Computed values

crystal	symmetry	functional	result
Ac₂BaTe₃S₃	Pmmn	r²SCAN+rVV10	mass density 6.63 g/cm³; energy above the lowest-energy combination of other phases -20 meV atom⁻¹; E_coh per atom 4.90 eV/atom; DOS at EF 0.16 per eV per atom
AgYSb₂	P4/nmm	r²SCAN	computed band gap 0.00 eV